Calculations on the (100) surface plane of tetragonal CeCo2Ge2 (cerium cobalt germanide) (I4/mmm) (4.0 Å film) with r2SCAN yield a net spin moment of 0.0 μB/atom.
With LDA, we obtain for a rhombohedral Co-Ni-Cu compound CoNi2Cu(11-20) slab (R-3m) (3.7 Å film) a net spin moment of 0.0 μB/atom.
With r2SCAN, we obtain for a tetragonal Zr-Fe-Pd compound Zr2FePd(110) slab (P4/mmm) (6.8 Å film) a net spin moment of 0.1 μB/atom.
With r2SCAN, we obtain for the (001) surface of CrPd4 (I4/m) (3.9 Å film) (remark: not the ground state) a net spin moment of 0.7 μB/atom.